When La₂Si₂As₂P₃H (P2₁) is calculated with r2SCAN, the formation enthalpy is -0.84 eV per atom. When the Ti-Nb compound TiNb₂ (P3̄m1) is calculated with r2SCAN, the formation enthalpy is 0.01 eV per atom. We ran HSE06 on ordered IrHg₀.₅Zn₀.₅In₂ (P4₂/m) and found that its formation enthalpy is -0.35 eV per atom. We ran HSE06+D3 on hafnium tantalum nitride (HfTaN₃) (R3̄) and found that its formation enthalpy is -1.43 eV per atom. We ran r2SCAN on scandium nickel zinc boride (Sc₂Ni₂₀ZnB₆) (Fm3̄m) and found that its formation enthalpy is -0.38 eV per atom. When copper telluride (CuTe₅) (Cmcm) is calculated with rev-vdW-DF2, the formation enthalpy is 0.03 eV per atom. When tantalum boride (Ta₁₆B₁₅) (C2) is calculated with r2SCAN, the formation enthalpy is -0.80 eV per atom. We ran PBEsol on SnPd₂ScLaTe (P4̄m2) and found that its formation enthalpy is -0.99 eV per atom. We ran r2SCAN+rVV10 on GeSi (P3112) and found that its formation enthalpy is 0.08 eV per atom. When ordered CuGaSe₁.₅S₀.₅ (C2) is calculated with r2SCAN, the formation enthalpy is -0.60 eV per atom. We ran r2SCAN on Ti₂La₃Ge₄N₁₁ (P4bm) and found that its formation enthalpy is -1.00 eV per atom. We ran r2SCAN on vanadium ruthenium silicide (V₂RuSi) (Ama2) and found that its formation enthalpy is -0.62 eV per atom. When the Rb-Ba-Pd compound Rb₂Ba₆Pd (P3̄m1) is calculated with optB86b-vdW, the formation enthalpy is -0.10 eV per atom. When LaGeBO₅ (P3₁) is calculated with r2SCAN, the formation enthalpy is -2.78 eV per atom. When Pt₂GeO₆ (Pnnm) is calculated with r2SCAN, the formation enthalpy is -1.00 eV per atom. We ran r2SCAN on the Fe-Zn compound FeZn₇ (Fm3̄m) and found that its formation enthalpy is 0.01 eV per atom.